DFT results

PtPd₃Au₂ in P4/mmm, V_Au⁰, 24-atom cell, from the pure elements; r2SCAN+SOC; formation energy 1.3 eV
RhNi₄CuAl₆ in Amm2, Ni_Al⁰ (next to 6 Al, 6 Ni and 2 Rh), 24-atom cell, from the pure elements; BEEF-vdW (remark: doubtful: it includes the strain energy of another functional's geometry); formation energy 1.1 eV
Co₂In₃ in P3̄m1, Inᵢ⁰, 30-atom cell, In-rich; DFT-r2SCAN; formation energy 1.7 eV
TaMo₂CN₂ in P6̄m2, V_N⁰, 24-atom cell, from the pure elements; rev-vdW-DF2 (remark: doubtful: it includes the strain energy of another functional's geometry); formation energy 3.9 eV
Fe₄CoAl₂ in R3̄m, Fe_Co⁰, 28-atom cell, from the pure elements; DFT (LDA) (remark: doubtful: it includes the strain energy of another functional's geometry); formation energy 0.5 eV
Ti₈C₂N₃ in C2/m, V_N⁰ (site 2 of 2), 26-atom cell, from the pure elements; DFT-HSE06 (remark: doubtful: it includes the strain energy of another functional's geometry); formation energy 4.7 eV
SrW₄O₁₂ in Im3̄m, Cᵢ⁰, 34-atom cell, from the pure elements; r2SCAN+SOC (remark: doubtful: it includes the strain energy of another functional's geometry); formation energy 9.3 eV
Hf₂Zr₄CN₅ in Pmmm, V_Zr⁰ (site 1 of 3), 48-atom cell, from the pure elements; rev-vdW-DF2 (remark: doubtful: it includes the strain energy of another functional's geometry); formation energy 4.5 eV
Mg₂Y₃Ag in P4/mmm, V_Ag⁰, 24-atom cell, from the pure elements; PET-OMat-S (machine-learned potential); formation energy 1.6 eV
LaRuNiGa2 in P4/nmm, neutral Ru-on-Ga antisite (5-fold site), 30-atom cell, from the pure elements; DFT-HSE06 (remark: doubtful: it includes the strain energy of another functional's geometry); formation energy 2.1 eV
Ta₃Nb₂TiC₆ in P1̄, V_C⁰ (next to 2 Nb, 3 Ta and 1 Ti), 24-atom cell, from the pure elements; OFR2 (remark: doubtful: it includes the strain energy of another functional's geometry); formation energy 0.7 eV
CoNi2Ga6 in P-3m1, neutral He interstitial, 36-atom cell, from the pure elements; DFT-r2SCAN (remark: doubtful: the cell's symmetry or starting geometry may have kept it from a lower structure); formation energy 3.4 eV
Ga₇P₆As in R3m, Cuᵢ⁰, 42-atom cell, from the pure elements; DFT-PBEsol; formation energy 2.0 eV
Ti₄Ni₂P₃ in Amm2, V_Ti⁰ (site 2 of 3), 36-atom cell, from the pure elements; DFT-r2SCAN; formation energy 2.1 eV
SrRu₂GeP in I4mm, Geᵢ⁰, 25-atom cell, from the pure elements; SevenNet-l3i5 (machine-learned potential); formation energy 2.2 eV
SrMg₁₁Pt in P1̄, Sr_Mg⁰ (next to 8 Mg and 2 Pt), 26-atom cell, from the pure elements; DFT-PBEsol; formation energy 1.2 eV
Zr₂AgAl₂ in P4/mbm, V_Zr⁰, 40-atom cell, from the pure elements; DFT-PBEsol; formation energy 3.1 eV
In2Ga5As6Sb in Cm, neutral Ga interstitial, 42-atom cell, from the pure elements; DFT-PBEsol (remark: doubtful); formation energy 1.8 eV
SrPtCuAl₅ in Imm2, Alᵢ⁰, 32-atom cell, from the pure elements; DFT-r2SCAN; formation energy 2.1 eV
Ca₂Ga₇Ge in P4̄m2, Gaᵢ⁰, 30-atom cell, from the pure elements; r2SCAN+D3(BJ) (remark: doubtful: it includes the strain energy of another functional's geometry); formation energy 2.1 eV
ZrFe5Ga7 in C2, neutral Ga vacancy (next to 4 Fe and 6 Ga), 26-atom cell, from the pure elements; WC (remark: doubtful: it includes the strain energy of another functional's geometry); formation energy 1.5 eV
ScCoSn₄ in Fmmm, Sc_Sn⁰ (site 2 of 2), 24-atom cell, from the pure elements; DFT-HSE06 (remark: doubtful: it includes the strain energy of another functional's geometry); formation energy -1.0 eV
Sc₄HfN₄ in R3̄m, V_N⁰ (next to 3 Hf and 3 Sc), 36-atom cell, from the pure elements; DFT-HSE06 (remark: doubtful: it includes the strain energy of another functional's geometry); formation energy 4.1 eV
ordered AlP₀.₈Sb₀.₂ in Cm, V_P⁰ (site 3 of 4), 30-atom cell, from the pure elements; DFT-HSE06 (remark: doubtful: it includes the strain energy of another functional's geometry); formation energy 4.9 eV